Computed values

crystal; space group; system; method; computed widest gap near the Fermi level [eV]; computed gap between filled and empty levels [eV]; experiment
4H-ZnS; P63mc; P substituting for S (site 1 of 2), 6.25% P; PBE; 1.748; 0.000; undoped ZnS (4H, P63mc): band gap = 3.85 eV
CuPt-ordered Ga2PAs; -; Te_As, 1 in 7; PBE+D4; 0.847; 0.000; undoped GaP0.5As0.5 (alloy, F-43m): band gap = 2.05 eV